DFT results

LAK on r²SCAN geometries run on low-density non-crystalline InGaZnO4 (mass density 5.53 g/cm³), O atom (bonded to 1 In and 2 Ga; 3.44 Å from the defect) at an O vacancy (charge 0; the missing O was bonded to 2 In, 1 Ga and 1 Zn; nearest metals Zn at 1.5 Å, Ga at 1.6 Å, In at 2.3 Å, In at 2.6 Å and Zn at 3.8 Å) (remark: such values missed their lab check; a learned potential made the glass) finished: ¹⁷O quadrupolar coupling constant C_Q = 3.86 MHz
HSE06 on r²SCAN geometries run on amorphous gallium zinc oxide with an atomic Ga:Zn ratio of 5:1, O atom (bonded to 3 Ga at 1.85 to 1.96 Å), quenched, defect-free, sample ID 2 (remark: such values missed their lab check; a learned potential made the glass) finished: ¹⁷O quadrupolar coupling constant C_Q = 5.82 MHz
HSE06 on r²SCAN geometries run on amorphous In-Ga-Zn-O (In:Ga:Zn = 1:1:4), O atom (bonded to 3 In and 1 Zn; 3.21 Å from the defect) at an O vacancy (charge +2; the missing O was bonded to 1 In, 1 Ga and 1 Zn; nearest metals In at 2.2 Å, Zn at 2.3 Å, Ga at 2.8 Å, Zn at 3.1 Å and Zn at 3.4 Å) (remark: such values missed their lab check; a learned potential made the glass) finished: ¹⁷O quadrupolar coupling constant C_Q = 1.72 MHz
LAK on r²SCAN geometries run on amorphous In-Ga oxide (In:Ga = 1:1), O atom (bonded to 2 In and 1 Ga; 3.15 Å from the defect) at an O vacancy (charge +2; the missing O was bonded to 2 In and 1 Ga; nearest metals In at 2.1 Å, In at 2.4 Å, Ga at 2.6 Å, Ga at 3.6 Å and In at 3.7 Å) (remark: such values missed their lab check; a learned potential made the glass; includes a lasting rearrangement of the glass) finished: ¹⁷O quadrupolar coupling constant C_Q = 4.99 MHz
DFT (r2SCAN) run on amorphous indium gallium oxide with an atomic In:Ga ratio of 1:2, O atom (bonded to 1 In and 2 Ga; 2.87 Å from the defect) at an O vacancy holding two H (charge +2; as one H on metal and a hydroxyl; the missing O was bonded to 4 Ga; nearest metals Ga at 1.8 Å, Ga at 2.0 Å, Ga at 2.2 Å, Ga at 2.2 Å and Ga at 3.3 Å) (remark: such values missed their lab check; a learned potential made the glass) finished: ¹⁷O quadrupolar coupling constant C_Q = 4.95 MHz, quadrupolar asymmetry parameter ηQ = 0.28
LAK on r²SCAN geometries run on amorphous In-Ga-Zn oxide (In:Ga:Zn = 4:2:3), O atom (bonded to 3 In at 2.04 to 2.12 Å), defect-free, quenched sample 2 (remark: such values missed their lab check; a learned potential made the glass) finished: ¹⁷O quadrupolar coupling constant C_Q = 5.75 MHz
LAK on r²SCAN geometries run on amorphous In-Ga-Zn-O (In:Ga:Zn = 5:1:6), O atom (bonded to 2 In and 1 Ga; 3.99 Å from the defect) at an O vacancy holding two H (charge 0; as two H on metals; the missing O was bonded to 1 In and 3 Zn; nearest metals Zn at 1.9 Å, Zn at 1.9 Å, In at 2.1 Å, Zn at 2.2 Å and In at 3.6 Å) (remark: such values missed their lab check; a learned potential made the glass) finished: ¹⁷O quadrupolar coupling constant C_Q = 2.44 MHz
DFT (r2SCAN) run on amorphous In-Ga-Zn-O (In:Ga:Zn = 1:1:2), O atom (bonded to 2 In, 1 Ga and 1 Zn; 3.39 Å from the defect) at an O vacancy holding one H (charge +1; as H on metal; the missing O was bonded to 2 In and 2 Zn; nearest metals Zn at 1.9 Å, In at 2.1 Å, In at 2.5 Å, Zn at 3.0 Å and Ga at 3.4 Å) (remark: such values missed their lab check; a learned potential made the glass; the sign means little, as η is near 1) finished: ¹⁷O quadrupolar coupling constant C_Q = -2.02 MHz, quadrupolar asymmetry parameter ηQ = 0.93
HSE06 on r²SCAN geometries run on amorphous In-Ga-Zn oxide (In:Ga:Zn = 3:1:1), O atom (bonded to 3 In; 3.25 Å from the defect) at an O vacancy (charge 0; the missing O was bonded to 2 In and 1 Ga; nearest metals Ga at 1.6 Å, In at 1.9 Å, In at 2.6 Å, In at 3.5 Å and In at 3.7 Å) (remark: such values missed their lab check; a learned potential made the glass; it may ionize in a larger cell) finished: ¹⁷O quadrupolar coupling constant C_Q = 4.27 MHz
DFT (r2SCAN) run on amorphous In-Ga-Zn-O (In:Ga:Zn = 1:3:2), O atom (bonded to 1 In, 2 Ga and 1 Zn; 2.83 Å from the defect) at an O vacancy holding one H (charge -1; as H on metal; the missing O was bonded to 3 Ga and 1 Zn; nearest metals Ga at 2.0 Å, Ga at 2.2 Å, Ga at 2.4 Å, Zn at 2.4 Å and Ga at 3.0 Å) (remark: such values missed their lab check; a learned potential made the glass; it may ionize in a larger cell; metals trap two of the electrons, and in HSE06 such forms are almost never as stable as charge +1; includes a lasting rearrangement of the glass) finished: ¹⁷O quadrupolar coupling constant C_Q = 1.49 MHz, quadrupolar asymmetry parameter ηQ = 0.25
DFT (r2SCAN) run on amorphous In-Ga-Zn-O (In:Ga:Zn = 4:1:1), O atom (bonded to 3 In; 3.24 Å from the defect) at an O vacancy (charge +2; the missing O was bonded to 3 In and 1 Ga; nearest metals In at 2.2 Å, In at 2.3 Å, In at 2.4 Å, Ga at 2.4 Å and In at 3.1 Å) (remark: such values missed their lab check; a learned potential made the glass) finished: ¹⁷O quadrupolar coupling constant C_Q = 5.38 MHz, quadrupolar asymmetry parameter ηQ = 0.52
DFT (r2SCAN) run on amorphous In-Ga-Zn-O (In:Ga:Zn = 1:3:6), O atom (bonded to 2 In and 1 Zn; to 1 In, 1 Ga and 2 Zn without the defect; 2.15 Å from the defect) at an O vacancy holding one H (charge +1; as H on metal; the missing O was bonded to 2 In, 1 Ga and 1 Zn; nearest metals In at 1.8 Å, Zn at 2.2 Å, Ga at 2.2 Å, In at 2.5 Å and Zn at 3.4 Å) (remark: such values missed their lab check; a learned potential made the glass; includes a lasting rearrangement of the glass) finished: ¹⁷O quadrupolar coupling constant C_Q = 4.97 MHz, quadrupolar asymmetry parameter ηQ = 0.42